{"formula": "an N vacancy near the interface of pseudomorphic Al0.5Ga0.5N on GaN(0001)", "case": "6.1 Å into the Al0.5Ga0.5N from interface 1, the Ga face, (0001), of GaN against Al0.5Ga0.5N, at a site bonded to 2 Al + 2 Ga", "xc": "HISS", "remark": "one site in one model; the same calculation in HSE06 missed its lab check", "effective correlation energy U for defect charge q = +2 [eV]": -0.04, "effective correlation energy U for defect charge q = +1 [eV]": 2.83, "effective correlation energy U for defect charge q = 0 [eV]": 0.30}
{"formula": "interstitial oxygen near the interface between amorphous HfO₂ and the underlying amorphous Al₂O₃", "case": "3.2 Å into the amorphous HfO2 from interface 2, bonded to 1 Al + 1 Hf + 1 O at charge +2, bonded to 1 Al + 2 Hf at charge -2", "xc": "TASK", "remark": "one site in one model; includes a wider rearrangement of the stack; not converged with the cell's size; its depth differs with its charge; the same calculation in HSE06 missed its lab check", "effective correlation energy U for defect charge q = +1 [eV]": 0.94}
{"formula": "near-interface H interstitial in the o-HfO₂(100)/a-SiO₂ stack", "case": "1.0 Å into the amorphous SiO2 from interface 2, bonded to 1 O at charge +1, bonded to 1 Hf + 1 Si at charge -1", "xc": "HISS", "remark": "one site in one model; the H stays a proton, with its electrons on the stack's own atoms; the same calculation in HSE06 missed its lab check", "effective correlation energy U for defect charge q = 0 [eV]": -1.99}